DFT results

Task: estimate the DFT-r2SCAN result for the (110) surface of Sc6As2S (space group C2/m) (7.0 Å film).
Answer: calculated electronic band gap 0.0 eV

Task: estimate the vdW-DF2 result for L12 Pt3Sn (space group Pm-3m).
Answer: calculated electronic band gap 0.0 eV

Q: What does DFT-HSE06 give for Ta4NbTe4 (space group I4/m)?
A: The calculated electronic band gap is 0.0 eV.

Task: estimate the DFT-HSE06 result for a (11-20)-cut slab of SrCu (around 8 angstroms thick, outermost copper swapped out for silver).
Answer: calculated electronic band gap 0.0 eV